Computed values

Q: What does PBEsol ΔSCF on r2SCAN+rVV10 geometries give for a surface Ti atom (bonded to 5 N, and to O of the adsorbate; 0.1 Å below the adsorbate-free surface's top heavy atom; one of 2 alike) beside the adsorbed product of the step Ru(dmbd)(CO)3 → Ru(dmbd)(CO)2* + CO* (dmbd = 2,3-dimethylbutadiene) on clean TiN(100) (at a coverage of 0.86/nm²) (remark: its lab check passed, but had no case like this; the product may have lower forms)?
A: The Ti 2p3/2 binding energy shift relative to the substrate peak is 0.16 eV.

Task: estimate the PBEsol ΔSCF on r2SCAN+rVV10 geometries result for a Ti atom (in C9H21O3Ti; bonded to 3 O, and to 3 O of the surface) of the adsorbed product of the step O-H* + Ti(OiPr)4 → O-Ti(OiPr)3* + iPrOH on hydroxylated α-Al2O3(0001), with 15.3 bridging OH per nm² (coverage 0.73 per nm²) (remark: not checked against measurements; the product may have lower forms; less sure for a transition metal in a compound).
Answer: core-level Ti 2p3/2 binding-energy shift (relative to Ti bonded to 4 O in gaseous Ti(OiPr)4) -1.04 eV

Q: What does r2SCAN ΔSCF on r2SCAN+rVV10 geometries give for a surface Ti atom (bonded to H and 8 Si, and to Si of the adsorbate; level with the adsorbate-free surface's top heavy atom) beside reacted SiH2Cl2 (split into SiH2 (on Si and Ti) and 2 × Cl (on Ti)) on bare TiSi2 (001) substrate (C54 phase) (at a coverage of 0.64/nm²) (remark: its lab check passed, but had no case like this; the thin slab distorts; the surface is metastable, as it has a lower form; other products may be lower)?
A: The Ti 2p3/2 binding energy shift relative to the substrate peak is 0.48 eV, the Ti 2p3/2 initial-state shift vs. the substrate line is 0.78 eV and the screening component of the substrate-referenced titanium 2p3/2 binding-energy shift is -0.30 eV.

Task: estimate the PBEsol ΔSCF on r2SCAN+rVV10 geometries result for a Ti atom (in I3Ti; bonded to 3 I, and to Ni of the surface) of reacted TiI4 (split into I3Ti (on Ni) and I (on Al and Ni)) on bare NiAl(110) (coverage 1.08 per nm²) (remark: not checked against measurements; other products may be lower; less sure for a transition metal in a compound).
Answer: core-level Ti 2p3/2 binding-energy shift (relative to Ti bonded to 4 I in gaseous titanium tetraiodide, after adding the adsorbate-free surface's work function) -3.21 eV

Task: estimate the r2SCAN ΔSCF on r2SCAN+rVV10 geometries result for a surface Ti atom (bonded to 6 O, and to F of the adsorbate; 1.5 Å below the adsorbate-free surface's top heavy atom) beside reacted F2 (split into 2 × F (on Ti)) on bare (101) surface of anatase TiO2 (at a coverage of 0.86/nm²) (remark: its lab check passed, but had no case like this; other products may be lower; less sure for a transition metal in a compound).
Answer: Ti 2p3/2 binding energy shift relative to the substrate peak 0.28 eV, Ti 2p3/2 initial-state shift vs. the substrate line 0.26 eV and screening component of the substrate-referenced titanium 2p3/2 binding-energy shift 0.02 eV

Q: What does PBEsol ΔSCF on r2SCAN+rVV10 geometries give for a Ti atom (bonded to 4 N, and to O of the surface) of intact adsorbed Ti(NMe2)4 on bare MgO(100) (coverage 0.71 per nm²) (remark: not checked against measurements; less sure for a transition metal in a compound)?
A: The core-level Ti 2p3/2 binding-energy shift (relative to Ti bonded to 4 N in gaseous Ti(NMe2)4) is 0.08 eV.

Task: estimate the RPBE ΔSCF on r2SCAN+rVV10 geometries result for a Ti atom (bonded to 4 F, and to Rh of the surface) of intact adsorbed TiF4 on clean (111) surface of rhodium (at a coverage of 1.01/nm²) (remark: not checked against measurements; less sure for a transition metal in a compound).
Answer: shift in Ti 2p3/2 core ionisation energy (binding energy plus adsorbate-free surface work function) relative to titanium attached to 4 F in TiF4 gas -6.05 eV

Q: What does r2SCAN ΔSCF on r2SCAN+rVV10 geometries give for a Ti atom (in Cl3Ti; bonded to 3 Cl, and to 3 Mo of the surface) of the adsorbed product of the step TiCl4 → TiCl3* + Cl* on clean (110) surface of molybdenum (at a coverage of 0.89/nm²) (remark: not checked against measurements; the product may have lower forms; less sure for a transition metal in a compound)?
A: The shift in Ti 2p3/2 core ionisation energy (binding energy plus adsorbate-free surface work function) relative to titanium attached to 4 Cl in TiCl4 gas is -6.23 eV, the initial-state Ti 2p3/2 CLS vs Ti bonded to 4 Cl in TiCl4(g), after adding Φ of the adsorbate-free surface is -2.44 eV and the core-hole relaxation component of the titanium 2p3/2 binding energy shift relative to Ti bonded to 4 Cl in an isolated TiCl4 molecule, vacuum-aligned by adding the work function of the adsorbate-free slab is -3.79 eV.

Q: What does RPBE ΔSCF on r2SCAN+rVV10 geometries give for a Ti atom (in ITi; bonded to I, and to 2 O and 2 Ru of the surface) of reacted TiI4 (split into ITi (on O and Ru) and 3 × I (on Ru)) on Ru(0001) with one hcp-bound O atom per four top-layer Ru atoms (2×2 periodicity) (at a coverage of 0.99/nm²) (remark: not checked against measurements; other products may be lower; less sure for a transition metal in a compound)?
A: The core-level Ti 2p3/2 binding-energy shift (relative to Ti bonded to 4 I in gaseous titanium tetraiodide, after adding the adsorbate-free surface's work function) is -3.01 eV.